DFT results

compound  space group  functional  result
Ta5RhIr4  P4/mmm  r2SCAN  average QTAIM charge of Ta 1.26 e; average QTAIM charge of Rh -1.09 e; average QTAIM charge of Ir -1.30 e
La12Co5Sn  Immm  r2SCAN  average QTAIM charge of La 0.77 e; average QTAIM charge of Co -1.47 e; average QTAIM charge of Sn -1.88 e